formula; space group; case; theory; average DOS within approximately ±0.2 eV of the Fermi level [states/eV per atom]; Fermi velocity averaged over the Fermi surface [10⁵ m/s]; strain energy per atom [meV/atom]; uniaxial normal stress (compression negative) [GPa]
B2 NiAl; Pm-3m; -2% uniaxial strain along [110]; mBEEF; 0.391; 7.365; 4.375; -5.816